{"compound": "reduced-density amorphous InGaZnO4 (ρ = 5.24 g cm⁻³)", "system": "O atom (bonded to 1 In, 1 Ga and 1 Zn; 2.92 Å from the defect) at interstitial H (charge +1; as a hydroxyl; nearest metals In at 2.6 Å, In at 2.7 Å, Ga at 3.0 Å, Ga at 3.1 Å and Zn at 3.1 Å)", "method": "HSE06 on r²SCAN geometries", "remark": "such values missed their lab check; a learned potential made the glass", "¹⁷O quadrupolar coupling constant C_Q [MHz]": 6.53}
{"compound": "amorphous SiO2 surface with 4.1 OH groups per nm²", "system": "band of the O-H stretch of hydrogen-bonded OH bonded to Si (the lower in wavenumber of 2 such; one mode per cell) at the reacting site before the step O-H* + SiMe3(NMe2) → O-SiMe2(NMe2)* + CH4, A_cell = 1.5 nm²", "method": "PBEsol", "remark": "such values missed their lab check in r2SCAN+rVV10; one small patch, and a learned potential made the glass", "harmonic normal-mode frequency [cm-1]": 3166}